According to HSE06, Ti on Al's site in Al7BN8 (Cm) (an ordered alloy, on the 4b site with 4 N neighbours at a mean 1.90 Å) has a shortest Ti–N bond length, q = +1 of 1.87 angstrom, a Ti off-site displacement, q = +1 of 0.07 angstrom, a shortest Ti–N bond length, q = 0 of 1.96 angstrom, a Ti off-site displacement, q = 0 of 0.09 angstrom, a shortest Ti–N bond length, q = -1 of 2.01 angstrom and a Ti off-site displacement, q = -1 of 0.25 angstrom. At the r2SCAN level, Ti on Si's site in Si2CN4 (Aea2) (remark: this charge state isn't settled) shows a shortest Ti–N bond length, q = -2 of 2.03 angstrom and a Ti off-site displacement, q = -2 of 0.38 angstrom. According to DD-RSH-CAM, a titanium substitutional on aluminum (Ti_Al) in ordered In0.125Al0.875N (Cm) (an ordered alloy, on the 4b site with 4 N neighbours at a mean 1.90 Å) has a shortest Ti–N bond length, q = +1 of 1.89 angstrom, a Ti off-site displacement, q = +1 of 0.03 angstrom, a shortest Ti–N bond length, q = 0 of 1.98 angstrom, a Ti off-site displacement, q = 0 of 0.07 angstrom, a shortest Ti–N bond length, q = -1 of 2.11 angstrom and a Ti off-site displacement, q = -1 of 0.13 angstrom.